Calculated properties

Crystal  Space group  Functional  Remark  Result
LiSc3Mg3Ga2  P-62m  DFT-PBE  -  magnetic moment 0.0 μ_B/atom
ScTcSi  Pnma  DFT-r2SCAN  -  ρ 5.92 g/cm^3; E_compound − E_competing phases -70 meV per atom; E_coh 5.77 eV atom⁻¹; D(E_F) 0.44 per eV per atom
FeNbCl6  C2  r2SCAN+U  the magnetic order is undecided  magnetic moment 0.4 μ_B/atom
Na2CuBP2  Ibam  r2SCAN+rVV10  -  formation energy per atom -0.2 eV atom⁻¹